perovskite SrSnO3, (001) film at -3% biaxial strain, space group I4/mcm, pseudocubic axes a ≤ b by PBEsol on r2SCAN+rVV10 geometries (remark: this method missed its lab check) → optical permittivity along a 4.30, optical permittivity along b 4.30, optical permittivity along c 4.44
perovskite SrTiO3 with 1 Mg for Ti and 2 La for Sr in 4 formula units, lowest arrangement found, stress-free, space group P1, pseudocubic axes a ≤ b ≤ c by PBEsol on r2SCAN+rVV10 geometries (remark: this method missed its lab check) → optical permittivity along a 5.58, optical permittivity along b 5.51, optical permittivity along c 5.67
perovskite SrTiO3 supercell of 8 formula units with 1 Ti replaced by Zn and another 2 by Nb, lowest-energy config. found, stress = 0, SG P1, pseudocubic a ≤ b ≤ c by DFT-PBEsol (remark: the same calculation in PBEsol on the r2SCAN+rVV10 structure missed its lab check; functionals give different space groups) → optical permittivity along a 5.76, optical permittivity along b 5.75, optical permittivity along c 5.68
perovskite BaTiO3 supercell of 8 formula units with 1 Ti replaced by Al and another 1 by Ta, stress-free monoclinic Cm phase, most stable ordering found, pseudocubic frame with a ≤ b ≤ c by PBEsol on r2SCAN+rVV10 geometries (remark: this method missed its lab check) → optical permittivity along a 5.77, optical permittivity along b 5.77, optical permittivity along c 5.69
BaTiO3 with the perovskite structure, (001) epitaxial film at a biaxial misfit strain of 0%, R3m phase, pseudocubic axes chosen so that a ≤ b by DFT-PBEsol (remark: the same calculation in PBEsol on the r2SCAN+rVV10 structure missed its lab check) → optical permittivity along a 6.00, optical permittivity along b 6.00, optical permittivity along c 6.01
rutile phase of TiO2, pseudomorphic (101) film on RhO2, P21/c phase, ideal rutile frame by DFT-PBEsol (remark: the same calculation in PBEsol on the r2SCAN+rVV10 structure missed its lab check) → optical permittivity along a 7.58, optical permittivity along b 7.34, optical permittivity along c 8.77
perovskite SrTiO3 with 1 Zr for Ti in 4 formula units, (001) film at -3% biaxial strain, space group P4, pseudocubic axes a ≤ b by DFT (LDA) (remark: the same calculation in PBEsol on the r2SCAN+rVV10 structure missed its lab check; for one orientation of the dopants) → optical permittivity along a 5.77, optical permittivity along b 5.77, optical permittivity along c 5.42
rutile TiO2 with 1 Er for Ti and 1 interstitial H in 8 formula units, lowest arrangement found, stress-free, space group P1, the ideal rutile cell's axes a ≤ b by DFT-PBEsol (remark: the same calculation in PBEsol on the r2SCAN+rVV10 structure missed its lab check) → optical permittivity along a 6.19, optical permittivity along b 6.25, optical permittivity along c 7.06
rutile TiO2 supercell of 16 formula units containing 1 oxygen vacancy and 2 N substituting for O, lowest in energy of the arrangements tried, relaxed to σij = 0, Cm space group, indexed on the ideal rutile cell with a ≤ b by DFT-PBEsol (remark: the same calculation in PBEsol on the r2SCAN+rVV10 structure missed its lab check) → optical permittivity along a 7.02, optical permittivity along b 7.02, optical permittivity along c 8.49
anatase-type TiO2 with Ti-site co-doping by 4 Mg and 8 Ta per 12 formula units, minimum-energy configuration among those examined, no residual stress, sp. gr. P-1, anatase parent-cell axes (a ≤ b) by PBEsol on r2SCAN+rVV10 geometries (remark: this method missed its lab check) → optical permittivity along a 4.39, optical permittivity along b 4.57, optical permittivity along c 4.17
rutile TiO2 supercell (16 formula units) containing 2 interstitial H plus 1 Mg substituting for Ti, stress-free P1 cell, most stable atomic arrangement found, axes from the ideal rutile unit cell (a ≤ b) by DFT-PBEsol (remark: the same calculation in PBEsol on the r2SCAN+rVV10 structure missed its lab check; the rutile cell can't hold a distortion that may lower it) → optical permittivity along a 6.57, optical permittivity along b 6.65, optical permittivity along c 7.93
TiO2:Al,F (rutile, 1 Al_Ti + 1 F_O in 8 f.u.), most energetically favorable configuration examined, (101) film epitaxially constrained to the RuO2 lattice, symmetry P1, ideal rutile parent-cell axes by DFT-PBEsol (remark: the same calculation in PBEsol on the r2SCAN+rVV10 structure missed its lab check; for one orientation of the dopants) → optical permittivity along a 6.45, optical permittivity along b 6.27, optical permittivity along c 7.37